Computed values

vdW-DF3-opt2 predicts that CsNaSn2Sb2 (P-3m1) has a density of states within about 0.2 eV of the Fermi energy of 0.483 states/eV per atom.

PET-OMat-S (machine-learned potential) predicts that SrRhO3 (Imma) has an atomic volume of 12.5 Å3/atom.

HISS gives Ti6O (P-31m) (uniaxially strained by -1% along [11-20]) a density of states within about 0.2 eV of the Fermi energy of 0.437 states/eV per atom, an energy difference ΔE with respect to the unstrained lattice of 1.006 meV atom⁻¹ and a σ_uniaxial (tensile > 0) of -2.292 GPa.

CHGNet 0.3.0 (machine-learned potential) predicts that K2CoF2Br2 (C2/m) ((001) biaxial strain, ε∥ = +2%, ε⊥ = 0) has an energy difference ΔE with respect to the unstrained lattice of 2.700 meV atom⁻¹ and a half-trace of the in-plane stress tensor (compression negative) of 0.870 GPa.